First-principles data

Ga2InSb3 in P3m1 was studied in PBEsol, where its formation energy per atom equals -0.10 eV per atom. ordered Na0.25Li1.75O in P-43m was studied in PBE, where its formation energy per atom equals -1.72 eV per atom. Within PET-OMat-S (machine-learned potential), CoNiSi4 in R-3m is found to have a formation energy per atom of -0.43 eV per atom. Within PET-OMat-S (machine-learned potential), AuCuSn2 in R3 is found to have a formation energy per atom of -0.12 eV per atom. Within LDA, InGaAs2 in P3m1 is found to have a formation energy per atom of -0.22 eV per atom. Within PBE, AuVO2 in R-3m (remark: doubtful: it includes the strain energy of another functional's geometry) is found to have a formation energy per atom of -1.50 eV per atom. Within SevenNet-0 (machine-learned potential), BaSrFeH6 in F-43m is found to have a formation energy per atom of -0.53 eV per atom. InGa5SbAs5 in P3m1 was studied in vdW-DF (remark: doubtful: it includes the strain energy of another functional's geometry), where its formation energy per atom equals -0.25 eV per atom. Within r²SCAN, SnHf3Ge4 in P-43m is found to have a formation energy per atom of 0.29 eV per atom. Within r2SCAN+rVV10, ReMo3Se8 in Imm2 (remark: doubtful: it includes the strain energy of another functional's geometry) is found to have a formation energy per atom of -0.59 eV per atom. ordered Sn0.5Si0.5S2 in P2/m was studied in PET-OMAD-S+D3(BJ) (machine-learned potential), where its formation energy per atom equals -0.65 eV per atom. Within r2SCAN+D3(BJ), Al3PAs2 in I-4m2 (remark: doubtful: it includes the strain energy of another functional's geometry) is found to have a formation energy per atom of -0.64 eV per atom. CdGe2SiTe5 in P3m1 was studied in PBE (remark: doubtful: it includes the strain energy of another functional's geometry), where its formation energy per atom equals -0.03 eV per atom. TiNiGa in P-62m was studied in MS2 (remark: doubtful: it includes the strain energy of another functional's geometry), where its formation energy per atom equals -0.58 eV per atom. Heusler Ru2FeSi was studied in PBE, where its formation energy per atom equals -0.35 eV per atom. Within r²SCAN, Sc3GaSi in Pm-3m is found to have a formation energy per atom of -0.22 eV per atom.